{"compound": "amorphous oxide of In and Zn in the atomic ratio 2:1", "system": "In atom (bonded to 6 O; 3.61 Å from the defect) at two interstitial H from a split H2 (charge 0; as one H on metal and a hydroxyl; the metals nearest to either H are Zn at 1.6 Å, Zn at 2.4 Å, In at 2.5 Å, Zn at 2.6 Å and In at 2.7 Å)", "method": "r2SCAN meta-GGA", "remark": "not checked against measurements; a learned potential made the glass; with the core hole its sign may differ", "In 1s XPS binding energy shift (initial-state approximation) referenced to the mean of all In sites in the defect-free film [eV]": -0.29, "initial-state In 1s core-level shift (CLS) from the same atom's binding energy in the pristine structure [eV]": 0.09}
{"compound": "solid Fe(C17H31Si)2 (C17H31Si has SMILES CC(C)[Si]([C-]1C=CC(C)(C)C=C1)(C(C)C)C(C)C)", "system": "molecular crystal, SG P-1, 2 f.u./primitive cell", "method": "rev-vdW-DF2", "remark": "this method missed its lab check on differences between like compounds; this functional's sublimation energies depend on the pseudopotentials", "static sublimation energy without vibrational contributions [kJ mol⁻¹]": 172.3, "heat of sublimation at 298 K (approximated as static energy − 2RT) [kJ mol⁻¹]": 167.3, "negative of the intermolecular contribution to the lattice energy (−U_inter) [kJ mol⁻¹]": 178.0, "molecular relaxation energy (gas-phase minimum minus isolated molecule at its crystal geometry) [kJ mol⁻¹]": -5.8}
{"compound": "isolated slab with 6 metal-atom layers built from bulk P21/c Hf0.5Zr0.5O2 in the (111) orientation", "system": "Hf and Zr in alternate planes, bare, doped with 1 La for Hf and 1 interstitial H per 49 Å² cell, dopants in the middle layers", "method": "r2SCAN+rVV10", "remark": "not checked against measurements", "mean doping-induced bond-vector change in cation layer 1 from the surface, averaged over both faces [angstrom]": 0.02, "mean doping-induced bond-vector change in cation layer 2 from the surface, averaged over both faces [angstrom]": 0.07, "mean doping-induced bond-vector change in cation layer 3 from the surface, averaged over both faces [angstrom]": 0.17}
{"compound": "Zn in the symmetric tilt Σ3(112)/[1-10] GB of fcc Ir", "system": "solute concentration at the boundary of 1 atom/0.72 nm²", "method": "DFT (PBEsol)", "remark": "the same calculation in r2SCAN missed its lab check", "min E_seg vs. substitutional solute in bulk Ir (E_seg < 0: segregation favored) [eV]": -0.15}